Cu5W [Amm2]; PET-OMat-S (machine-learned potential); min. optical phonon freq. at Γ (imag. as negative) 57.45 cm^-1
BaBrTe [Immm]; DFT-PBEsol; min. optical phonon freq. at Γ (imag. as negative) -26.41 cm^-1
Ag2InBi2 [P21/m]; PET-OMat-S (machine-learned potential); min. optical phonon freq. at Γ (imag. as negative) 14.47 cm^-1
O4SiTi [Pmmm]; rigid-ion Morse (force field); min. optical phonon freq. at Γ (imag. as negative) -122.8 cm^-1
CrTiV2 [Fm-3m]; DFT-HSE06; min. optical phonon freq. at Γ (imag. as negative) 151.3 cm^-1
FeIr4La2Si3 [P-4m2]; PET-OMat-S (machine-learned potential) (remark: not the ground state); min. optical phonon freq. at Γ (imag. as negative) 69.11 cm^-1
Ca5In [C2/m]; PET-OMat-S (machine-learned potential); min. optical phonon freq. at Γ (imag. as negative) 50.76 cm^-1
Ge2NbV2 [P4/mbm]; MACE-MPA-0 (machine-learned potential); min. optical phonon freq. at Γ (imag. as negative) 115.5 cm^-1